Simulation summary

Compound; Symmetry; System; Theory; Remark; Result
clean TiN(100) surface; -; "N atom (bonded to 2 C and Sn; N-C 1.44 to 1.45 Å, N-Sn 2.03 Å; one of 2 alike) of intact adsorbed Sn(NMe2)4, adsorbed at an areal density of 0.86/nm²"; r²SCAN ΔSCF on r²SCAN+rVV10 geometries; "not checked against measurements; at best metastable, as a reacted form is lower; the hole is probably overscreened in this small cell"; "Fermi-referenced nitrogen 1s binding energy plus the adsorbate-free surface's work function, minus the 1s binding energy of nitrogen bonded to 2 C and Sn in gaseous Sn(NMe2)4 -1.48 eV; final-state (screening) part of the N 1s shift (relative to N bonded to 2 C and Sn in gaseous Sn(NMe2)4, after adding the adsorbate-free surface's work function) -2.23 eV"
one Nb atom on free-standing graphene with a divacancy rebuilt as three pentagons and three heptagons; -; at the transition state for passing through; r²SCAN+rVV10; the spin state depends on the k-mesh; "Hirshfeld moment on Nb 0.90 μ_B; total spin moment M_tot 1.06 μ_B"
(O2)_i in a-GaZnO (Ga:Zn = 2:1); -; mean over sites beside voids; HISS + transition-state theory with r²SCAN prefactors; "a learned potential made the glass; not checked against measurements; it may sooner change its charge at most sites; a lower hop is often missed; one hop doesn't show how mobile it is"; "decimal logarithm of the lowest-barrier O2 hopping rate per second at 100 °C, charge 0 -10.1; decimal logarithm of the lowest-barrier O2 hopping rate per second at 250 °C, charge 0 -3.9; decimal logarithm of the lowest-barrier O2 hopping rate per second at 400 °C, charge 0 -0.4"
gas-phase silylation NbH3Cp2 + SiH4 → NbH3(SiH3)Cp + CpH; -; -; PBE0-D3(BJ)//ωB97X-D3(BJ); not checked against measurements; H(products) − H(reactants) at 298 K 269.5 kJ mol⁻¹
a-In-Ga-O (cation ratio In:Ga = 2:1); -; "In atom (bonded to 6 O and 1 H; to 6 O without the defect; 1.94 Å from the defect) at interstitial H (charge -1; as H on metal; nearest metals In at 1.9 Å, In at 1.9 Å, Ga at 2.6 Å, In at 3.2 Å and Ga at 3.3 Å)"; DFT (r2SCAN); "not checked against measurements; a learned potential made the glass; usually not the lowest form at this charge; includes a lasting rearrangement of the glass; without the cell's charged background, about 0.2 eV higher per unit of positive charge; with the core hole its sign may differ"; "In 1s XPS binding energy shift (initial-state approximation) referenced to the mean of all In sites in the defect-free film 0.01 eV; In 1s binding energy shift in the initial-state approximation, relative to the same atom without the defect 0.14 eV"
melt-quenched amorphous InGaZnO4 (quench rate 3 K/ps); -; "O atom (bonded to 2 Ga and 1 Zn; 3.11 Å from the defect) at an O vacancy holding one H (charge -1; as H on metal; the missing O was bonded to 1 In, 1 Ga and 1 Zn; nearest metals Ga at 1.6 Å, In at 1.9 Å, Zn at 1.9 Å, Ga at 3.2 Å and In at 3.5 Å)"; DFT (r2SCAN); "such values missed their lab check; a learned potential made the glass; metals trap two of the electrons, and in HSE06 such forms are almost never as stable as charge +1; includes a lasting rearrangement of the glass; the sign means little, as η is near 1"; "¹⁷O quadrupolar coupling constant C_Q -4.98 MHz; EFG asymmetry parameter η 0.94"
gaseous SiF3(OiPr); -; name: trifluoro(isopropoxy)silane; binary-encounter-Bethe (BEB) theory on G0W0 levels//ωB97X-D3(BJ); not checked against measurements; "Maxwellian electron-impact ionization rate coefficient at T_e = 2 eV 9.2e-17 m³/s; Maxwellian electron-impact ionization rate coefficient at T_e = 3 eV 1.2e-15 m³/s; Maxwellian electron-impact ionization rate coefficient at T_e = 5 eV 1.1e-14 m³/s; Maxwellian electron-impact ionization rate coefficient at T_e = 10 eV 7.6e-14 m³/s"
NH2-terminated α-cristobalite SiO2(101) at 4.9 NH2 nm⁻²; -; etch step (*O)3Si(NH2) + HF(g) + H2O(g) → (*O)2SiF(NH2) + *OH + H2O(g) (HF breaking the Si-O back bond, with H2O as the proton's relay), cell area 1.63 nm²; HSE06-D3(BJ)//r²SCAN+rVV10; "r2SCAN+rVV10 missed its lab check on barriers; a better way to the gas may need less; a lower path may exist; the surface is metastable, as it has a lower form"; overall energy barrier (largest increase from any state to a subsequent one, including desorption) 1.81 eV
adsorbate-free Ru(0001); -; band of the symmetric C-H stretch of CH3 bonded to N (3 modes per cell) at the reacting site after the step Ta(NMe2)5 → Ta(NMe2)4* + NMe2*, 1.0 nm² surface cell; rev-vdW-DF2; "such values missed their lab check in r2SCAN+rVV10; the product may have lower forms"; harmonic band position averaged over modes with intensities as weights 2829 cm-1
o-HfO2; Pca2_1; fluorine atom occupying an oxygen lattice site complexed with a zirconium atom occupying a hafnium lattice site, charge-state-specific ground-state geometry; DD-r²SCAN; "the supercell may bias an open shell's anisotropy; not checked against measurements"; "slope of the defect formation energy versus biaxial strain in the (001) plane (tensile positive) for charge state 0 -50 meV/%; formation energy change per unit tensile strain under [100] uniaxial stress, defect charge 0 3 meV/%"
GaN; -; manganese atom occupying a gallium lattice site complexed with a lithium interstitial, charge-state-specific ground-state geometry; DD-r²SCAN; "the pair may not be bound; not checked against measurements"; "minimum eigenvalue of the elastic dipole tensor P(q = +2), electron chemical potential at the VBM (positive for a defect that expands the host) 0.6 eV; intermediate principal double-force moment of the defect (elastic dipole, positive = expansive), charge +2, Fermi level at the top of the valence band 7.8 eV; P_max(q = +2, E_F = E_VBM), largest eigenvalue of the elastic dipole tensor (positive = expansion) 12.9 eV"
clean MgO(100) surface; -; "surface Mg atom (bonded to 5 O, and to F of the adsorbate; 0.1 Å above the adsorbate-free surface's top heavy atom; one of 4 alike) beside intact adsorbed MoF6, adsorbed at an areal density of 0.71/nm²"; r²SCAN ΔSCF on r²SCAN+rVV10 geometries; "its lab check passed, but had no case like this; its calibration, in a metal, may not carry over; a bond of the surface opens"; Mg 2p3/2 binding energy (referenced to the vacuum level of the adsorbate-free surface, calibrated to one measured line) 53.89 eV
Pd2Si; P-62m; Co on Si's site, the lowest of the inequivalent sites, rich limits set by the pure elements or spontaneous vacancies, ignoring other compounds; DFT (r2SCAN); not checked against measurements; "dissolution energy of Co from bulk Co (Pd-rich) -0.03 eV; dissolution energy of Co from bulk Co (Si-rich) 2.05 eV"
polar Pca2_1 Hf0.5Zr0.5O2(001) slab between two RuAl(110) electrodes held at the same potential; -; 8 cation planes thick, ordered alloy, CsCl-type RuAl strained to fit the film, abrupt single-domain model, polarization counted from cubic fluorite, with 1/2 O added for each outermost cation at its top interface, at the top electrode; RPBE on r²SCAN+rVV10 geometries; "the same calculation in r2SCAN+rVV10 missed its lab check; includes any change in the interface's bonding"; n-type SBH difference between polarization states (away from minus toward the electrode) -0.03 eV
fluorinated monoclinic HfO2(-111), with 18.3 F per nm²; -; "reaction Hf(acac)* + 3 F* → Hf vacancy + HfF3(acac)(g) at a top Hf atom (originally bonded to 6 F; already out on the surface, 6.3 Å from its lattice site), in a rebuilt form of the surface, 1.31 nm² cell"; ωB97M-V//r²SCAN+rVV10; "not checked against measurements; the surface has many rebuilt forms, and lower ones may exist; the surface is metastable, as it has a lower form"; E_des of the etch product 3.29 eV
GaP; -; arsenic atom occupying a gallium lattice site, charge-state-specific ground-state geometry; DD-r²SCAN; "the same atoms are lower as another defect; not checked against measurements"; "trap level E_t − E_v (1+/2+) 0.74 eV; pressure coefficient of the energy separation from the VBM up to the (+2/+1) level 13 meV/GPa; pressure coefficient of E_C − ε(+2/+1) -31 meV/GPa"